DFT results

An O atom (bonded to 4 In; 3.04 Å from the defect) at an O vacancy holding one H (charge +1; as H on metal; the missing O was bonded to 4 In; nearest metals In at 2.1 Å, In at 2.2 Å, In at 2.4 Å, In at 2.8 Å and Zn at 3.7 Å) in amorphous InZnO_x (In/Zn = 2/1) was studied in HSE06 on r2SCAN geometries (remark: such values missed their lab check; a learned potential made the glass; the structure isn't a minimum in HSE06), where its C_Q(¹⁷O) equals 2.61 MHz.
An O atom (bonded to 2 In and 1 Ga at 1.80 to 2.09 Å) in amorphous In-Ga-Zn oxide (In:Ga:Zn = 3:2:1) (defect-free, quenched sample 8) was studied in HSE06 on r2SCAN geometries (remark: such values missed their lab check; a learned potential made the glass), where its C_Q(¹⁷O) equals 4.39 MHz.
An O atom (bonded to 3 Ga and 1 Zn; 3.03 Å from the defect) at interstitial H (charge -1; as a hydroxyl; nearest metals Ga at 2.4 Å, Ga at 2.6 Å, Zn at 2.7 Å, Ga at 3.0 Å and Ga at 3.2 Å) in amorphous Ga-Zn oxide (Ga:Zn = 5:1) was studied in LAK on r2SCAN geometries (remark: such values missed their lab check; a learned potential made the glass; metals trap two of the electrons; includes a lasting rearrangement of the glass), where its C_Q(¹⁷O) equals -3.35 MHz.
Within r2SCAN, an O atom (bonded to 1 Ga and 3 Zn; 2.92 Å from the defect) at an O vacancy with one H 2.2 Å away (charge -1; as H on metal; the missing O was bonded to 1 Ga and 3 Zn; the metals nearest to the vacant site are Ga at 1.5 Å, Zn at 1.7 Å, Zn at 1.8 Å, Zn at 2.0 Å and Ga at 3.3 Å) in amorphous GaZnO_x (Ga/Zn = 1/1) (remark: such values missed their lab check; a learned potential made the glass; metals trap two of the electrons) is found to have a C_Q(¹⁷O) of 2.20 MHz and an electric-field-gradient (EFG) asymmetry η of 0.34.
Within r2SCAN, an O atom (bonded to 1 In, 1 Ga and 2 Zn; 3.09 Å from the defect) at an O vacancy with one H 2.7 Å away (charge -1; as H on metal; the missing O was bonded to 2 In and 2 Zn; the metals nearest to the vacant site are In at 1.7 Å, Zn at 1.9 Å, In at 2.0 Å, Zn at 2.7 Å and Ga at 3.6 Å) in amorphous indium gallium zinc oxide with an atomic ratio of In:Ga:Zn = 5:1:6 (remark: such values missed their lab check; a learned potential made the glass; it may ionize in a larger cell; metals trap two of the electrons, and in HSE06 such forms are almost never as stable as charge +1; the sign means little, as η is near 1) is found to have a C_Q(¹⁷O) of -1.77 MHz and an electric-field-gradient (EFG) asymmetry η of 0.94.
An O atom (bonded to 1 In, 1 Ga and 1 Zn at 1.80 to 2.12 Å) in amorphous indium gallium zinc oxide with an atomic ratio of In:Ga:Zn = 1:4:1 (quenched structure 3, no defects) was studied in HSE06 on r2SCAN geometries (remark: such values missed their lab check; a learned potential made the glass), where its C_Q(¹⁷O) equals 5.63 MHz.
An O atom (bonded to 1 In, 1 Ga and 1 Zn at 1.89 to 2.12 Å) in amorphous indium gallium zinc oxide with an atomic ratio of In:Ga:Zn = 2:1:3 (quenched structure 7, no defects) was studied in r2SCAN (remark: such values missed their lab check; a learned potential made the glass), where its C_Q(¹⁷O) equals 5.87 MHz and its electric-field-gradient (EFG) asymmetry η equals 0.61.
An O atom (bonded to 1 Ga and 2 Zn; 3.82 Å from the defect) at an O vacancy with one H 4.0 Å away (charge -1; as H on metal; the missing O was bonded to 1 Ga and 2 Zn; the metals nearest to the vacant site are Zn at 1.4 Å, Zn at 1.7 Å, Ga at 2.1 Å, Ga at 3.1 Å and Zn at 3.2 Å) in amorphous GaZnO_x (Ga/Zn = 1/2) was studied in HSE06 on r2SCAN geometries (remark: such values missed their lab check; a learned potential made the glass; metals trap two of the electrons, and in HSE06 such forms are almost never as stable as charge +1), where its C_Q(¹⁷O) equals 4.63 MHz.
Within r2SCAN, an O atom (bonded to 1 Ga and 3 Zn; 3.05 Å from the defect) at interstitial H (charge +1; as a hydroxyl; nearest metals Zn at 2.3 Å, Zn at 2.4 Å, Zn at 2.5 Å, Ga at 2.8 Å and Zn at 2.8 Å) in amorphous In-Ga-Zn oxide (In:Ga:Zn = 1:3:6) (remark: such values missed their lab check; a learned potential made the glass) is found to have a C_Q(¹⁷O) of 2.66 MHz and an electric-field-gradient (EFG) asymmetry η of 0.76.
An O atom (bonded to 4 In; 2.31 Å from the defect) at interstitial H (charge +1; as a hydroxyl; nearest metals In at 2.4 Å, In at 2.4 Å, In at 2.5 Å, In at 2.7 Å and In at 3.5 Å) in amorphous In2O3 was studied in r2SCAN (remark: such values missed their lab check; a learned potential made the glass; the structure isn't a minimum in HSE06; the sign means little, as η is near 1), where its C_Q(¹⁷O) equals -1.82 MHz and its electric-field-gradient (EFG) asymmetry η equals 0.91.
Within HSE06 on r2SCAN geometries, an O atom (bonded to 3 Zn; to 1 In and 3 Zn without the defect; 1.64 Å from the defect) at interstitial H (charge -1; as a hydroxyl; nearest metals Zn at 2.3 Å, Zn at 2.3 Å, Zn at 2.5 Å, Zn at 2.5 Å and In at 2.6 Å) in amorphous InZnO_x (In/Zn = 1/5) (remark: such values missed their lab check; a learned potential made the glass; it may ionize in a larger cell; metals trap two of the electrons, and in HSE06 such forms are almost never as stable as charge +1; the sign means little, as η is near 1) is found to have a C_Q(¹⁷O) of 3.37 MHz.
An O atom (bonded to 2 In and 1 Ga at 1.97 to 2.14 Å) in amorphous InGaO_x (In/Ga = 2/1) (quenched structure 3, no defects) was studied in r2SCAN (remark: such values missed their lab check; a learned potential made the glass), where its C_Q(¹⁷O) equals 4.12 MHz and its electric-field-gradient (EFG) asymmetry η equals 0.47.